SnCdSe2 (Pmmn) (on the lattice of SnZnSe2) was studied in optPBE-vdW (remark: doubtful), where its 589 nm extinction coefficient equals 2.505.